a single Ru adatom on one layer of pseudomorphic Pd on W(110) | RPBE (remark: the same calculation in r2SCAN+rVV10 missed its lab check on metal adatoms; the added element's arrangement is assumed) | adsorption energy relative to the free atom (negative = bound) -2.878 eV
isolated Ru adatom on Ir(111) under 3% biaxial compressive strain | RPBE (remark: the same calculation in r2SCAN+rVV10 missed its lab check on metal adatoms) | adsorption energy relative to the free atom (negative = bound) -4.074 eV